First-principles data

compound & symmetry & case & method & result \\
\hline
normal spinel magnesium aluminate & - & - & HSE06 hybrid DFT & calculated band-gap energy 7.23 eV \\
trigonal Pt3Se2S4 & P3m1 & start: r²SCAN & GW (G₀W₀@r2SCAN) & calculated band-gap energy 0.79 eV \\
tetragonal Hf6Pd4Pt4Al3Sn3 & P-4m2 & - & r2SCAN meta-GGA & volumetric mass density 11.82 g/cm^3; cohesive energy 5.85 eV atom⁻¹; DOS at the Fermi level 0.35 per eV per atom \\
Co2RhPt & P2/m & - & r2SCAN meta-GGA & volumetric mass density 13.32 g/cm^3; energy relative to competing phases 29 meV per atom; cohesive energy 5.19 eV atom⁻¹; DOS at the Fermi level 0.69 per eV per atom \\